Computed values

Calculations on monoclinic Cd2HgZnSe4 [Cm] with Stillinger-Weber (force field) yield a K0 of 56 GPa.
With PBEsol, we obtain for InGa3S4Te2 [P1] a K0 of 27 GPa.
Calculations on In6P3SbAs2 [C2/m] with PET-OMat-S (machine-learned potential) yield a K0 of 58 GPa.
Calculations on monoclinic Ba2SrIn2P4 [C2/m] with PET-MAD-S 1.6 (machine-learned potential) yield a K0 of 43 GPa.
Calculations on orthorhombic MoWO5 [Amm2] with PBEsol yield a K0 of 236 GPa.
With HISS, we obtain for orthorhombic MgZr3N [Pmmm] a K0 of 110 GPa.
With PBEsol, we obtain for orthorhombic Ni6BiSb [Cmmm] a K0 of 177 GPa.
Calculations on tetragonal RuAl7 [P4/mmm] with HSE06 yield a K0 of 114 GPa.
With PBEsol, we obtain for rhombohedral SrCaSeTe [R3m] a K0 of 43 GPa.
Calculations on Pb3SSe2 [P-3m1] with r2SCAN yield a K0 of 54 GPa.
Calculations on BeHgZn2Te4 [P-4m2] with SevenNet-l3i5 (machine-learned potential) yield a K0 of 43 GPa.
With rVV10, we obtain for Sb2OSTe [C2/m] a K0 of 28 GPa.